Computed values

GLLB-SC run on Ga3AlP3As (Cm), +1.5% biaxial strain in the (010) plane finished: hole effective mass (harmonic mean over directions) = 0.229 m_e